| Formula | Case | Functional | Bader charge of the reacting Cu atom at the transition state [e] | Bader charge of the reacting C atom at the transition state [e] | Bader charge of the reacting H atom at the transition state [e] |
|---|---|---|---|---|---|
| clean Cu(111) | reaction Ru(EtCp)2 → C14H17Ru* + H* (by C-H scission; Ru(EtCp)2 = bis(ethylcyclopentadienyl)ruthenium) at a full inhibitor layer of (dimethylamino)dimethyl(octyl)silane (bound by SiMe2(nOct)(NMe2) → SiC12H28N* + ½ H2; 1.3 per nm²), less one molecule per cell,, slab cell with a surface area of 1.48 nm² | r2SCAN+rVV10 | 0.11 | -0.31 | -0.07 |